Calculations on the etch step HBr(g) → Br (on 1 Ti) + H (on 1 O) (HBr splitting its H-Br bond, starting over Ti and O) on hydroxylated anatase TiO2(001), with 4.7 terminal OH per nm² (1.28 nm² surface cell) with RPBE//r2SCAN+rVV10 (remark: not checked against measurements; other bonds change too) yield a net energy change ΔE from infinitely separated reactants to the lowest-energy product structure found for the same dissociation (whether or not bonded as in the equation) of 0.24 eV.
Calculations on the etch step *SnF + HCl(g) → *SnF-Cl + H (on 1 F) (HCl splitting its H-Cl bond) on fluorinated rutile SnO2(110) (4.7 terminal F/nm², 4.7 bridging F/nm²) (1.29 nm² surface cell) with r2SCAN+rVV10 (remark: not checked against measurements; other bonds change too; sensitive to the slab's thickness) yield a net energy change ΔE from infinitely separated reactants to the lowest-energy product structure found for the same dissociation (whether or not bonded as in the equation) of 1.01 eV.
With HSE06-D3(BJ)//r2SCAN+rVV10, we obtain for the etch step HF(g) → F (on 1 Hf) + H (on 1 O) (HF splitting its H-F bond, starting over Hf and O) on a-HfO2 surface, OH coverage 6.7 nm⁻² (1.19 nm² surface cell) (remark: not checked against measurements; one patch of a glass that a learned potential made; other bonds change too) a net energy change ΔE from infinitely separated reactants to the lowest-energy product structure found for the same dissociation (whether or not bonded as in the equation) of -1.04 eV.
With rev-vdW-DF2//r2SCAN+rVV10, we obtain for the etch step *ZrF5 + HF(g) → *ZrF5-F + H (on 1 O) (HF splitting its H-F bond) on fluorinated monoclinic ZrO2(-111), with 18.0 F per nm² (1.33 nm² cell) (remark: not checked against measurements; other bonds change too; the surface is metastable, as it has a lower form) an energy of the same dissociation (from the separated reactants to its lowest product found, which may be bonded otherwise than in the equation) of 0.28 eV.
With HSE06-D3(BJ)//r2SCAN+rVV10, we obtain for the etch step HBr(g) → Br (held as an anion, near the surface but with no covalent bond to it) + H (on 1 O) (HBr splitting its H-Br bond, starting over Ga and O) on a-InGaZnO4 surface, OH coverage 6.9 nm⁻² (1.16 nm² surface cell) (remark: not checked against measurements; one patch of a glass that a learned potential made; other bonds change too; the surface is metastable, as it has a lower form) a net energy change ΔE from infinitely separated reactants to the lowest-energy product structure found for the same dissociation (whether or not bonded as in the equation) of -2.07 eV.
With ωB97M-V//r2SCAN+rVV10, we obtain for the etch step *AsH + HF(g) → F (on 1 Ga) + *AsH-H (HF splitting its H-F bond) on GaAs(110), with one OH on each top Ga and one H on each top As (1.35 nm² surface cell) (remark: not checked against measurements; an adsorbed atom ends beneath the surface; other bonds change too; the surface is metastable, as it has a lower form) a net energy change ΔE from infinitely separated reactants to the lowest-energy product structure found for the same dissociation (whether or not bonded as in the equation) of -0.14 eV.
With rev-vdW-DF2//r2SCAN+rVV10, we obtain for the etch step *PH + HI(g) → I (on 1 P) + *PH-H (HI splitting its H-I bond) on InP(100)-(2×2), ending in P dimers with one H each (1.39 nm² cell) (remark: not checked against measurements; other bonds change too) a net energy change ΔE from infinitely separated reactants to the lowest-energy product structure found for the same dissociation (whether or not bonded as in the equation) of -1.26 eV.
Calculations on the etch step *ZnF + HCl(g) → *ZnF-Cl + H (on 1 F) (HCl splitting its H-Cl bond) on fluorinated wurtzite ZnO(0001), with 5.6 bridging F per nm² (O–Zn = 1.94/2.01/2.04/2.05 Å for one O of the site before the step, 1.08 nm² supercell) with rev-vdW-DF2//r2SCAN+rVV10 (remark: not checked against measurements; other bonds change too; the polar slab has an unscreened field) yield an energy of the same dissociation (from the separated reactants to its lowest product found, which may be bonded otherwise than in the equation) of -1.23 eV.